MoN (space group Pnma), point defect Pt_{N} / optB86b-vdW on r2SCAN geometries (remark: not checked against measurements; the perfect host can distort, which makes this less sure) / solution energy of Pt relative to bulk Pt and N₂: 5.93 eV
Mo₂C (space group Pbcn), point defect Sn_{Mo} / RPBE on r2SCAN geometries (remark: not checked against measurements) / solution energy of Sn relative to bulk Sn and bulk Mo: 3.12 eV
V2AlC (space group P63/mmc), interstitial Mg / PBEsol on r2SCAN geometries (remark: not checked against measurements; it pushes an atom of Al off its site) / solution energy of Mg relative to bulk Mg: 4.64 eV
TaN (space group P-62m), point defect Fe_{N}, rich limits set by the pure elements or spontaneous vacancies, ignoring other compounds / RPBE on r2SCAN geometries (remark: not checked against measurements; may not be converged with the cell's size) / solution energy of Fe under Ta-rich conditions, relative to bulk Fe: 3.71 eV / solution energy of Fe under N-rich conditions, relative to bulk Fe: 5.68 eV
IrSi (space group Pnma), point defect Pd_{Ir}, rich limits set by the pure elements or spontaneous vacancies, ignoring other compounds / PBEsol on r2SCAN geometries (remark: not checked against measurements) / solution energy of Pd under Ir-rich conditions, relative to bulk Pd: -0.17 eV / solution energy of Pd under Si-rich conditions, relative to bulk Pd: -1.62 eV
RhSi (space group Pnma), point defect Moᵢ / DFT (r2SCAN) (remark: not checked against measurements; it pushes an atom of Rh off its site) / solution energy of Mo relative to bulk Mo: 4.25 eV
WSi2 (space group I4/mmm), interstitial Re / optB86b-vdW on r2SCAN geometries (remark: not checked against measurements; may not be converged with the cell's size) / solution energy of Re relative to bulk Re: 7.73 eV
TiSi₂ (space group Cmcm), point defect Ge_{Si}, the lowest of the inequivalent sites / optB86b-vdW on r2SCAN geometries (remark: not checked against measurements) / solution energy of Ge relative to bulk Ge and bulk Si: 0.26 eV